[DFT (r2SCAN)] Hf₄SiN₃ (P6₃/mmc): plasma frequency = 4.82 eV, Fermi velocity vF (rms) = 5.71 ×10⁵ m/s, figure of merit ρ0λ = 12.8 ×10⁻¹⁶ Ω m², lowest Drude plasma frequency = 4.70 eV, maximum plasma energy ħω_p = 4.88 eV, resistivity × MFP along the best axis = 12.5 ×10⁻¹⁶ Ω m²
[DFT (r2SCAN)] Nd₂Co₃Ge₅ (Ibam): plasma frequency = 2.59 eV, Fermi velocity vF (rms) = 2.87 ×10⁵ m/s, figure of merit ρ0λ = 23.3 ×10⁻¹⁶ Ω m², lowest Drude plasma frequency = 2.47 eV, maximum plasma energy ħω_p = 2.72 eV, resistivity × MFP along the best axis = 22.6 ×10⁻¹⁶ Ω m²
[DFT (r2SCAN)] FePt₅Ga₂ (Cmmm): plasma frequency = 2.48 eV, Fermi velocity vF (rms) = 3.65 ×10⁵ m/s, figure of merit ρ0λ = 31.4 ×10⁻¹⁶ Ω m², lowest Drude plasma frequency = 2.20 eV, maximum plasma energy ħω_p = 2.68 eV, resistivity × MFP along the best axis = 29.1 ×10⁻¹⁶ Ω m²
[DFT (r2SCAN)] HfPd₁₂Cu₆ (R3̄): plasma frequency = 3.44 eV, Fermi velocity vF (rms) = 4.03 ×10⁵ m/s, figure of merit ρ0λ = 19.8 ×10⁻¹⁶ Ω m², lowest Drude plasma frequency = 2.84 eV, maximum plasma energy ħω_p = 4.40 eV, resistivity × MFP along the best axis = 12.5 ×10⁻¹⁶ Ω m²
[DFT (r2SCAN)] LaPdCuAu (R3m): plasma frequency = 4.09 eV, Fermi velocity vF (rms) = 6.23 ×10⁵ m/s, figure of merit ρ0λ = 19.3 ×10⁻¹⁶ Ω m², lowest Drude plasma frequency = 2.72 eV, maximum plasma energy ħω_p = 4.63 eV, resistivity × MFP along the best axis = 15.6 ×10⁻¹⁶ Ω m²
[DFT (r2SCAN)] Ca₈Pt₂Au (Cm): plasma frequency = 2.50 eV, Fermi velocity vF (rms) = 3.22 ×10⁵ m/s, figure of merit ρ0λ = 27.4 ×10⁻¹⁶ Ω m², lowest Drude plasma frequency = 2.37 eV, maximum plasma energy ħω_p = 2.66 eV, resistivity × MFP along the best axis = 24.3 ×10⁻¹⁶ Ω m²
[DFT (r2SCAN)] V₂CoGe (P2₁/m): plasma frequency = 2.44 eV, Fermi velocity vF (rms) = 2.04 ×10⁵ m/s, figure of merit ρ0λ = 18.2 ×10⁻¹⁶ Ω m², lowest Drude plasma frequency = 2.01 eV, maximum plasma energy ħω_p = 2.77 eV, resistivity × MFP along the best axis = 14.3 ×10⁻¹⁶ Ω m²
[DFT (r2SCAN)] MnZn (P4/nmm): plasma frequency = 5.57 eV, Fermi velocity vF (rms) = 6.60 ×10⁵ m/s, figure of merit ρ0λ = 10.7 ×10⁻¹⁶ Ω m², lowest Drude plasma frequency = 5.37 eV, maximum plasma energy ħω_p = 5.66 eV, resistivity × MFP along the best axis = 9.90 ×10⁻¹⁶ Ω m²